DFT results

[HSE06+D3(BJ)] interstitial H near the interface of amorphous Al2O3 on SnO(001), 5.3 Å into SnO off interface 2, relaxed to 1 O bond(s) at charge +1 and to 2 Sn bond(s) at charge -1 (remark: one site in one model; one charge is only metastable; this method missed its lab check): (+1/0) charge transition level above the VBM of SnO = 0.83 eV, conduction band minimum of SnO minus the (+1/0) charge transition level = -0.59 eV, ε(+1/0) − E_VBM, a-Al₂O₃ = 4.07 eV, thermodynamic transition level (+1/0), energy below the conduction band minimum of amorphous Al₂O₃ = 1.37 eV, (+1/-1) charge transition level above the VBM of SnO = 0.53 eV, conduction band minimum of SnO minus the (+1/-1) charge transition level = -0.29 eV